DFT results

compound	space group	case	theory	result
Cs3SeO4F	P-43m, no. 215	-	DFT (PBEsol)	lowest optical phonon frequency at Γ (imaginary shown as negative) 18.06 1/cm; direction-averaged optical dielectric constant 2.559; n_∞ (orientational average) 1.600; optical anisotropy Δn (n_e − n_o) 0.000
infinite-layer CaFeO2	P4/mmm, no. 123	-	r2SCAN meta-GGA	lowest optical phonon frequency at Γ (imaginary shown as negative) 196.7 1/cm
ordered In0.25Al0.5Ga0.25As0.5Sb0.5	Pm, no. 6	-0.75% (010) biaxial strain	PET-OMAD-S (machine-learned potential)	lowest optical phonon frequency at Γ (imaginary shown as negative) 36.15 1/cm
ZnGa7	Fm-3m, no. 225	-	HSE06 hybrid DFT	lowest optical phonon frequency at Γ (imaginary shown as negative) 30.32 1/cm
spinel MgTi2O4	-	+2% [001] uniaxial strain, lateral dimensions fixed	PET-MAD-S 1.6 (machine-learned potential)	lowest optical phonon frequency at Γ (imaginary shown as negative) 122.5 1/cm
RbBrF2	R-3m, no. 166	-2.25% (0001) biaxial strain	HISS	lowest optical phonon frequency at Γ (imaginary shown as negative) 76.66 1/cm
ZnH2CdO2Cl2	P3m1	-	MACE-MPA-0+D3(BJ) (machine-learned potential)	lowest optical phonon frequency at Γ (imaginary shown as negative) 32.28 1/cm
Hf3Ru2Pt	P4/mmm, no. 123	-	HSE06 hybrid DFT	lowest optical phonon frequency at Γ (imaginary shown as negative) 58.84 1/cm